First-principles data

* CaRhCoP2 [I-4m2], Co_Rh[0] defect, 25-site supercell, all Δμ = 0 relative to the elemental phases: GGA-PBEsol formation enthalpy 0.1 eV
* Ba2GaSi3 [Fmmm], Ga_i[0] defect, 24-site supercell, all Δμ = 0 relative to the elemental phases: DFT-LDA (remark: doubtful: it includes the strain energy of another functional's geometry) formation enthalpy 2.8 eV
* Cs4HClBr2 [P2/m], Br_Cl[0] defect, 32-site supercell, all Δμ = 0 relative to the elemental phases: r2SCAN meta-GGA formation enthalpy 0.3 eV
* LaZrGe [I4/mmm], v_La[0] defect, 30-site supercell, all Δμ = 0 relative to the elemental phases: HSE06 hybrid DFT (remark: doubtful: it includes the strain energy of another functional's geometry) formation enthalpy 2.8 eV
* GaAlS2Se [Cm], Ga_Al[0] defect, 30-site supercell, all Δμ = 0 relative to the elemental phases: PET-OMat-S (machine-learned potential) formation enthalpy 0.9 eV
* GaAl6P4As3 [R3m], Al_As[0] defect (site 1 of 3), 42-site supercell, all Δμ = 0 relative to the elemental phases: PBEsol+D3(BJ) (remark: doubtful: it includes the strain energy of another functional's geometry) formation enthalpy 3.7 eV
* Ir3InB [Pm-3m], v_In[0] defect, 40-site supercell, all Δμ = 0 relative to the elemental phases: HSE06 hybrid DFT (remark: doubtful: it includes the strain energy of another functional's geometry) formation enthalpy 3.1 eV
* Ca2MnSnSe4 [P2/m], neutral Se vacancy (next to 3 Ca, 1 Mn and 2 Sn), 32-atom cell, from the pure elements: HSE06 hybrid DFT formation enthalpy 3.4 eV
* TaCoSi [Pnma], neutral Co-on-Ta antisite, 24-atom cell, from the pure elements: AM05 (remark: doubtful: it includes the strain energy of another functional's geometry) formation enthalpy 2.2 eV
* KBe4As3 [P4/mmm], v_K[0] defect, 32-site supercell, all Δμ = 0 relative to the elemental phases: r2SCAN meta-GGA formation enthalpy 2.2 eV
* MnB2 [P6/mmm], neutral Mn-on-B antisite, 24-atom cell, Mn-rich: r2SCAN meta-GGA (remark: doubtful: it includes the strain energy of another functional's geometry) formation enthalpy 4.3 eV
* La3PSe2 [Immm], neutral P-on-Se antisite, 30-atom cell, from the pure elements: r²SCAN+SOC (remark: doubtful: it includes the strain energy of another functional's geometry) formation enthalpy 0.7 eV